Formula; Case; Theory; Remark; Mean effective coordination number of Ca; Mean bond length of Ca [Å]; Mean Bader charge of Ca [e]; Shortest distance from Ca to O vacancy [Å]; Mean change in the bond vectors far from the dopants [Å]
a free-standing (100) film of 6 cation layers cut from polar orthorhombic (Pca21) Hf0.5Zr0.5O2; polar axis c, Hf and Zr in alternate planes, 1×2 cell, bare, doped with 1 Ca for Hf and 1 O vacancy per 51 Å² cell, dopants in the second cation layer at the face with the lower vacuum level before doping; r2SCAN+rVV10; "not checked against measurements; includes a move of the O vacancy to the surface"; 6.4; 2.341; 1.59; 3.79; 0.03